Simulation summary

crystal; symmetry; system; functional; calculated band gap [eV]
tetragonal AuCd2AlTe4; I-42m; -; HSE06; 1.3
orthorhombic FeGaIn; Pmmm; ferromagnetic; r2SCAN; 0.0